optB88-vdW predicts that I substituting for Te in Nb3Te (space group Pm-3n) (1 in 8) (remark: doubtful: it includes the strain energy of another functional's geometry) has an energy of substitution of 1.8 eV.